TaW$_{3}$Se$_{6}$Te$_{2}$ (Pmm2) / optB88-vdW (remark: doubtful: it includes the strain energy of another functional's geometry) / ΔE$_{f}$: -0.4 eV/atom
CuHg$_{2}$AlSe$_{4}$ (Pmn2$_{1}$) / PET-OMat-S (machine-learned potential) / average volume per atom: 26 Å3/atom
Ba2MgPtO6 (Fm-3m), Sn substituting for Mg, 1 in 4 / rev-vdW-DF2 / density of states within about 0.4 eV of the Fermi energy: 0.588 states/eV per atom
W4TeS7 (Pm) / rVV10 / density of states within about 0.4 eV of the Fermi energy: 0.276 states/eV per atom / excess enthalpy over a mechanical mixture of Pmn21 WTe$_{2}$ and Pmn21 WS$_{2}$: -4.849 meV per atom